Simulation summary

At the r2SCAN+rVV10 level, the reaction Si(OH)(OtBu)3 → C12H27O4Si* + H* (by O-H scission; Si(OH)(OtBu)3 = tris(tert-butoxy)(hydroxy)silane) at a full inhibitor layer of aniline (bound by aniline → C6H6N* + ½ H2; 1.9 per nm²) on bare Ru(0001) (1.57 nm² cell) shows a TS bond length of the reacting O–H pair of 1.40 Å, a TS bond length of the reacting H–Ru pair of 2.14 Å and a TS bond length of the reacting O–Ru pair of 2.39 Å.